With LAK, we obtain for Pb₃S₂Se in Immm (remark: doubtful) a directionally averaged hole effective mass (harmonic mean) of 0.168 m_e. Calculations on Bi₂LaAlO₆ in R3 with r2SCAN (remark: doubtful) yield a directionally averaged hole effective mass (harmonic mean) of 2.434 m_e. With TPSS, we obtain for InAl3Ga2PAs5 in Cm a directionally averaged hole effective mass (harmonic mean) of 0.191 m_e. Calculations on Mg₂SiGeP₂As₂ in C2 with r2SCAN yield a directionally averaged hole effective mass (harmonic mean) of 0.307 m_e and a MgSiPAs–MgGePAs mixing energy (I212121 endmembers as reference) of -0.515 meV/atom.